DFT results

[HSE06 at r²SCAN's lattice] wurtzite gallium(III) nitride, Be dopant on a Ga site (BeGa), charge -1, C3v symmetry, local vibrational mode: the highest of 2, 2-fold degenerate, in a phonon gap (remark: its lab check passed, but had no case like this): harm. freq. = 478 cm^-1
[RPBE] 2H-WS2 [P63/mmc], vacancy of W next to interstitial H, 2H polytype, at the measured lattice, charge -1, Cs symmetry, local vibrational mode: the 3rd highest of 3, a bend or wag of H across its bond to S (remark: the ground state's spin is unsure): harm. freq. = 650 cm^-1
[r²SCAN+rVV10] Q³ α-cristobalite SiO2(101) surface (4.9 SiOH nm⁻²), band of the Si-O stretch of OH bonded to Si (one mode per cell) at the reacting site after the step O-H* + InMe3 → O-InMe2* + CH4, supercell cross-section 1.6 nm² (remark: such values missed their lab check in r2SCAN+rVV10; the product may have lower forms): harm. freq. = 926 cm^-1, ω_harm (D in place of H) = 928 cm^-1
[GGA-PBEsol] bare Ru(0001), band of the skeletal bend at N bonded to two C and two Ru (mixed with the rock of CH3 bonded to N; the higher in wavenumber of 2 such; one mode per cell) at the reacting site before the step SiMe3* → SiMe2* + Me* (earlier: SiMe3(NMe2) dissociates at its bond to NMe2), 1.0 nm² cell (remark: such values missed their lab check in r2SCAN+rVV10): harm. freq. = 497 cm^-1
[r²SCAN+rVV10] (-111) facet of monoclinic HfO2 hydroxylated to 2.3 terminal and 2.3 bridging OH sites per nm², band of the O-H stretch of hydrogen-bonded OH bonded to two Hf (one mode per cell) at the reacting site after the step O-H* + RuCp2 → O-Ru(C5H5)* + CpH, supercell cross-section 1.3 nm² (remark: such values missed their lab check in r2SCAN+rVV10; the product may have lower forms): harm. freq. = 3275 cm^-1, ω_harm (D in place of H) = 2387 cm^-1
[r²SCAN+rVV10] amorphous InGaZnO4 with 6.9 OH/nm², band of the O-H stretch of hydrogen-bonded OH bonded to two Zn (one mode per cell) at the reacting site after the step O-H* + O-WF5* → (O)2WF4* + HF (earlier: WF6 binds at O-H and loses F as HF), supercell cross-section 1.2 nm² (remark: such values missed their lab check in r2SCAN+rVV10; one small patch, and a learned potential made the glass; the product may have lower forms): harm. freq. = 3620 cm^-1, ω_harm (D in place of H) = 2637 cm^-1
[GGA-PBEsol] clean 2×1-reconstructed Si(001) surface, band of the wag of SiH2 bonded to C and Si (mixed with the rock of CH3 bonded to Si; Si-C stretch of CH3 bonded to Si; one mode per cell) at the reacting site after the step SiH3CH3(g) → SiH2CH3* + H* (at the two atoms of one dimer (bare Si and bare Si)), supercell cross-section 2.4 nm² (remark: the product may have lower forms): harm. freq. = 639 cm^-1
[rev-vdW-DF2] β-Si3N4(0001) with 6.0 NH2 and 6.0 NH per nm², band of the antisymmetric Si-N stretch of NH bonded to two Si (one mode per cell) at the reacting site after the step Ru(dmbd)(CO)3 → Ru(dmbd)(CO)2* + CO (dmbd = 2,3-dimethylbutadiene), 1.5 nm² cell (remark: such values missed their lab check in r2SCAN+rVV10; the product may have lower forms): harm. freq. = 906 cm^-1
[RPBE at r²SCAN's lattice] 2H-aluminum nitride, H–Y defect pair (H_{i}–Y_{Al}), charge +1, Cs symmetry, local vibrational mode: the 2nd highest of 4, a bend or wag of H across its bond to N: harm. freq. = 975 cm^-1
[rev-vdW-DF2] Ir(111), with a quarter layer of O in fcc hollows (2×2), band of the bend of CH bonded to two C, Ir and Pt (mixed with the bend of CH bonded to two C and Pt; C-C stretch of CH bonded to two C and Pt; the 2nd highest in wavenumber of 4 such; one mode per cell) at the reacting site after the step Pt(MeCp)Me3 → C9H15Pt* + H* (Pt(MeCp)Me3 dissociates at a C-H bond of the ring's methyl), supercell cross-section 1.0 nm² (remark: such values missed their lab check in r2SCAN+rVV10; the product may have lower forms): harm. freq. = 988 cm^-1
[HSE06 at r²SCAN's lattice] cubic yttria, Zr–Si defect pair (ZrY–SiY), charge 0, C1 symmetry, local vibrational mode: the 2nd highest of 3, mainly a stretch of O-Si (remark: its lab check passed, but had no case like this): harm. freq. = 760 cm^-1
[RPBE at r²SCAN's lattice] cubic gallium(III) arsenide, Li–C defect pair (Li_{i}–C_{As}), charge 0, C3v symmetry, local vibrational mode: the 3rd highest of 4, 2-fold degenerate: harmonic vibrational frequency (64-site supercell, single k-point) = 410 cm^-1